Computed values

compound & case & functional & remark & quadrupole coupling C_Q of ¹¹⁵In [MHz] \\
\hline
a-InGaZnO4 cooled at a rate of 3 × 10¹² K/s & In atom (bonded to 5 O and 1 H; to 6 O without the defect; 1.96 Å from the defect) at an O vacancy holding one H (charge +1; as H on metal; the missing O was bonded to 2 Ga and 1 Zn; nearest metals Ga at 1.8 Å, Ga at 2.0 Å, Zn at 2.7 Å, Zn at 2.9 Å and Zn at 3.2 Å) & HSE06 on r2SCAN geometries & such values missed their lab check, which had only other elements; a learned potential made the glass & -161 \\